Computed values

At the harmonic transition-state theory on optB88-vdW//rev-vdW-DF2 level, the reaction BHOC(CH3)(CHC(CH3)(O))* → BOC(CH3)(CHC(CH3)(O))* + H* on Ru(0001) (remark: the same calculation in rev-vdW-DF2 missed its lab check on barriers) shows a log10(k_1/s⁻¹), forward step, T = 200 °C of 10.5, a log10(k_1/s⁻¹), forward step, T = 300 °C of 11.0, a log10(k_1/s⁻¹), forward step, T = 400 °C of 11.4 and a log10 of the reverse rate coefficient in s⁻¹ per surface site at 300 °C, for unit coverages of the reacting species of 10.5. According to harmonic transition-state theory on optB88-vdW//rev-vdW-DF2, the decomposition of surface-bound CH₃OH to surface-bound CH₂OH and hydrogen adatom on Mo(111) (remark: the same calculation in rev-vdW-DF2 missed its lab check on barriers) has a log10(k_1/s⁻¹), forward step, T = 200 °C of 4.6, a log10(k_1/s⁻¹), forward step, T = 300 °C of 5.9, a log10(k_1/s⁻¹), forward step, T = 400 °C of 6.9, a log10 of the reverse rate coefficient in s⁻¹ per surface site at 300 °C, for unit coverages of the reacting species of 3.1 and a log10 γ at 300 °C, γ = reaction probability per gas-surface collision of -2.3.